DFT results

We ran DFT (PBEsol) on NaGaF4 (Cmcm) and found that its mass per unit volume is 2.922 g/cm^3, its ⟨dNN⟩ is 1.861 Å, its a is 7.365 Å, its unit-cell parameter b is 7.569 Å, its lattice constant c is 6.880 Å and its average Ga-site bond length (4 nearest neighbors) is 1.785 Å.
We ran DFT (PBEsol) on Bi1 Cd3 P1 (Pmm2) and found that its mass per unit volume is 7.050 g/cm^3, its ⟨dNN⟩ is 2.725 Å, its a is 4.247 Å, its unit-cell parameter b is 4.606 Å, its lattice constant c is 6.950 Å and its average Bi-site bond length (6 nearest neighbors) is 2.978 Å.
When NiCuSn2 (P-3m1) is calculated with DFT (PBEsol), the mass per unit volume is 8.567 g/cm^3, the ⟨dNN⟩ is 2.556 Å, the a is 3.999 Å, the lattice constant c is 15.11 Å and the average Ni-site bond length (8 nearest neighbors) is 2.576 Å.
Experimentally, unstrained ZnTe (zincblende, F-43m) has a density of 5.7 g/cm³. When zinc-blende ZnTe ((001) in-plane biaxial strain of -0.5%) is calculated with DFT (PBE), the mass per unit volume is 5.455 g/cm^3, the ⟨dNN⟩ is 2.672 Å, the shortest center-to-vertex distance in the Zn coordination polyhedron is 2.672 Å, the largest Zn–ligand distance in the first coordination shell is 2.672 Å and the lattice strain perpendicular to the (001) planes is 0.537 %.
When TiRu (Pm-3m) is measured, a = 3.06 Å (CsCl type). When CsCl-type TiRu is calculated with DFT (r2SCAN), the mass per unit volume is 8.549 g/cm^3, the ⟨dNN⟩ is 2.659 Å, the a is 3.070 Å and the average Ti-site bond length (8 nearest neighbors) is 2.659 Å.
We ran DFT (PBEsol) on Al4 C6 Ta3 (R-3m) and found that its mass per unit volume is 8.319 g/cm^3, its ⟨dNN⟩ is 2.057 Å, its a is 3.239 Å, its lattice constant c is 47.64 Å and its average Ta-site bond length (6 nearest neighbors) is 2.261 Å.
When CoPt3SiGe3 (Pm) is calculated with DFT (PBEsol), the mass per unit volume is 12.37 g/cm^3, the ⟨dNN⟩ is 2.402 Å, the a is 5.506 Å, the unit-cell parameter b is 3.587 Å, the lattice constant c is 6.053 Å and the angle between the a and c axes of the conventional cell is 90.29 °.
We ran DFT (PBEsol) on C3 Si5 (Amm2) and found that its mass per unit volume is 2.996 g/cm^3, its ⟨dNN⟩ is 1.827 Å, its a is 2.828 Å, its unit-cell parameter b is 7.001 Å, its lattice constant c is 9.880 Å and its average C-site bond length (first coordination sphere) is 1.793 Å.
When Mg1 Mn1 Se2 (R3m) is calculated with DFT (PBE) (remark: not the ground state), the mass per unit volume is 3.738 g/cm^3, the ⟨dNN⟩ is 2.558 Å, the a is 4.221 Å, the lattice constant c is 20.49 Å and the average Mg-site bond length (4 nearest neighbors) is 2.592 Å.
We ran DFT (PBE) on Mo1 O2 V1 (P-3m1) (remark: doubtful) and found that its mass per unit volume is 7.680 g/cm^3, its ⟨dNN⟩ is 2.153 Å, its a is 2.736 Å, its lattice constant c is 5.968 Å and its average O-site bond length (6 nearest neighbors) is 2.173 Å.
When Br2 Cd1 Ge1 O2 (Pmm2) is calculated with PBE+D3(BJ), the mass per unit volume is 5.459 g/cm^3, the ⟨dNN⟩ is 2.198 Å, the a is 3.430 Å, the unit-cell parameter b is 3.698 Å, the lattice constant c is 9.037 Å and the average Br-site bond length (2 nearest neighbors) is 2.588 Å.
When W2ZrN3 (P3m1) is calculated with DFT (PBE), the mass per unit volume is 10.66 g/cm^3, the ⟨dNN⟩ is 1.995 Å, the a is 3.120 Å, the lattice constant c is 18.50 Å and the average Zr-site bond length (4 nearest neighbors) is 2.112 Å.
We ran DFT (PBE) on Au1 Cl6 K2 Mn1 (P-3m1) and found that its mass per unit volume is 3.281 g/cm^3, its ⟨dNN⟩ is 2.674 Å, its a is 7.029 Å, its lattice constant c is 6.419 Å and its average K-site bond length (12 nearest neighbors) is 3.666 Å.
Measurements on MgS (cubic, Fm-3m) find a density of 2.68 g/cm³ (298 K). We ran DFT (PBEsol) on NiAs-type MgS and found that its mass per unit volume is 2.679 g/cm^3, its ⟨dNN⟩ is 2.595 Å, its a is 3.629 Å, its lattice constant c is 6.128 Å and its d_min(Mg–any atom) is 2.595 Å.
We ran DFT (PBE) on InAlN2 (P3m1) and found that its mass per unit volume is 5.318 g/cm^3, its ⟨dNN⟩ is 1.967 Å, its a is 3.336 Å, its lattice constant c is 5.500 Å and its average Al-site bond length (first coordination sphere) is 1.875 Å.
As measured, C2 Mg1 (I4/mmm) has c = 5.03 Å (CaC2 type). As measured, C2 Mg1 (tetragonal, P42/mnm) has a density of 2.07 g/cm³. When C2 Mg1 (I4/mmm) is calculated with DFT (PBE), the mass per unit volume is 2.146 g/cm^3, the ⟨dNN⟩ is 1.568 Å, the a is 3.646 Å, the lattice constant c is 5.627 Å and the average Mg-site bond length (10 nearest neighbors) is 2.560 Å.